OH-terminated m-HfO<sub>2</sub>(-111) (terminal OH: 2.3 nm⁻², bridging OH: 2.3 nm⁻²), surface O atom (bonded to Hf, and to Si of the adsorbate; accepting an H bond from O; level with the adsorbate-free surface's top heavy atom) beside the adsorbed product of the step O-SiH2(NEt2)* + H2O → O-SiH2(OH)* + HNEt2 (earlier: SiH2(NEt2)2 binds at O-H and loses NEt2 as HNEt2), coverage 0.76 × 10¹⁴ cm⁻²
functional: r²SCAN ΔSCF on r²SCAN+rVV10 geometries
remark: its lab check passed, but had no case like this; the product may have lower forms
O 1s BE (vs. E<sub>vac</sub> of the adsorbate-free surface, one-point calibration to experiment): 535.30 eV
O 1s chemical shift referenced to the substrate's own O 1s line: 0.10 eV
initial-state term of ΔE<sub>B</sub>(O 1s) relative to the substrate line: -0.55 eV
O 1s XPS shift due to final-state effects, measured from the substrate's own peak: 0.65 eV

chlorine-passivated α-Al<sub>2</sub>O<sub>3</sub>(0001), 5.1 terminal Cl + 5.1 bridging OH per nm², surface O atom (bonded to 3 Al, and to Si of the adsorbate; 2.7 Å below the adsorbate-free surface's top heavy atom; one of 3 alike) beside the adsorbed product of the step O-H* + SiH3(NiPr2) → O-SiH3* + HNiPr2, coverage 0.73 × 10¹⁴ cm⁻²
functional: r²SCAN ΔSCF on r²SCAN+rVV10 geometries
remark: its lab check passed, but had no case like this; the product may have lower forms
O 1s BE (vs. E<sub>vac</sub> of the adsorbate-free surface, one-point calibration to experiment): 538.72 eV
O 1s chemical shift referenced to the substrate's own O 1s line: 0.59 eV
initial-state term of ΔE<sub>B</sub>(O 1s) relative to the substrate line: 0.69 eV
O 1s XPS shift due to final-state effects, measured from the substrate's own peak: -0.10 eV